the aqueous equilibrium [Cu(C2H5O7P2)(H2O)4]⁻ ⇌ [Cu(C2H5O7P2)(OH)(H2O)2]²⁻ + H2O + H⁺, ligand, in any protonation state: 1-hydroxyethane-1,1-diphosphonate by ωB97M-V/C-PCM//B3LYP-D4 with no outer waters and a literature proton hydration energy (remark: the same calculation in ωB97M-V/SMD missed its lab check) -> pKa at 25 °C 4.0
conversion of [TeO(OH)2(H2O)2] to [TeO2(OH)(H2O)]⁻ in water by H⁺ dissociation coupled with H2O elimination by PBE0-D3(BJ)/SMD//B3LYP-D4 with 12 explicit outer waters (remark: the same calculation in ωB97M-V/SMD missed its lab check; the method's mean absolute error on like measurements is 2.2 log units) -> pKa at 25 °C 4.6
aqueous deprotonation reaction [ZnCl(H2O)5]⁺ → [ZnCl(OH)(H2O)2] + H⁺ + 2 H2O by DLPNO-CCSD(T)/CBS//B3LYP-D4 plus ωB97M-V/SMD solvation with no outer waters and a literature proton hydration energy (remark: the same calculation in ωB97M-V/SMD missed its lab check; the method's mean absolute error on like measurements is 4.4 log units) -> pKa at 25 °C 4.2
the aqueous equilibrium [Ni(OH)2(H2O)4] ⇌ [Ni(OH)3(H2O)3]⁻ + H⁺ by LC-ωPBE-D3(BJ)/SMD//B3LYP-D4 with no outer waters and a literature proton hydration energy (remark: the same calculation in ωB97M-V/SMD missed its lab check; the method's mean absolute error on like measurements is 4.1 log units) -> pKa at 25 °C 17.7
the aqueous equilibrium C2H8O7P2 ⇌ C2H7O7P2⁻ + H⁺, ligand, in any protonation state: 1-hydroxyethane-1,1-diphosphonate by ωB97M-V/C-PCM//B3LYP-D4 with no outer waters and a literature proton hydration energy (remark: the same calculation in ωB97M-V/SMD missed its lab check) -> pKa at 25 °C -3.7
formation of neutral [Cu(C6H4N3)(H2O)] plus H2O and H⁺ from the [Cu(C6H5N3)(H2O)2]⁺ cation in water, ligand, in any protonation state: benzotriazole by PBE0-D3(BJ)/SMD//B3LYP-D4 with 12 explicit outer waters (remark: the same calculation in ωB97M-V/SMD missed its lab check; the method's mean absolute error on like measurements is 2.2 log units) -> pKa at 25 °C 2.5
[Sc(HO2)(H2O)5]²⁺(aq) ⇌ [Sc(HO2)(OH)(H2O)4]⁺(aq) + H⁺(aq), ligand, in any protonation state: peroxide by r2SCAN-D4/SMD//B3LYP-D4 with 12 explicit outer waters (remark: the same calculation in ωB97M-V/SMD missed its lab check; the method's mean absolute error on like measurements is 2.6 log units) -> pKa at 25 °C 0.3
aqueous equilibrium [Hf(H2O)8]⁴⁺ ⇌ [Hf(OH)(H2O)7]³⁺ + H⁺ by ωB97M-V/C-PCM//B3LYP-D4 with no outer waters and a literature proton hydration energy (remark: the same calculation in ωB97M-V/SMD missed its lab check) -> pKa at 25 °C -17.8